Simulation summary

crystal, space group, system, functional, remark, substitution energy [eV]
Al1 Ge1 O5 Y1, Pbam, "Sn at the Al position (Sn_{Al}), 1/4 substitution", r2SCAN-L, doubtful: it includes the strain energy of another functional's geometry, 6.9
B2 CoAl, Pm-3m, "Si at the Al position (Si_{Al}), 1/16 substitution", OFR2, doubtful: it includes the strain energy of another functional's geometry, 0.2